* a-In-Ga-O (cation ratio In:Ga = 1:5), Ga atom (bonded to 4 O at 1.82 to 1.95 Å), quenched, defect-free, sample ID 4: HSE06 on r2SCAN geometries (remark: such values missed their lab check; a learned potential made the glass) ⁷¹Ga quadrupole coupling constant (C_Q) 27.6 MHz
* a-Ga-Zn-O (cation ratio Ga:Zn = 2:1), Ga atom (neighbours O at 1.84, 1.86 and 1.89 Å; H at 1.56 Å; nearest metal Ga at 2.78 Å; 1.56 Å from the defect) at an O vacancy holding one H (charge -1; as H on metal; the missing O was bonded to 3 Ga; nearest metals Ga at 1.2 Å, Ga at 1.8 Å, Ga at 2.8 Å, Ga at 2.9 Å and Zn at 3.5 Å): LAK on r2SCAN geometries (remark: such values missed their lab check; a learned potential made the glass; metals trap two of the electrons) ⁷¹Ga quadrupole coupling constant (C_Q) 24.9 MHz, quadrupole asymmetry parameter η 0.62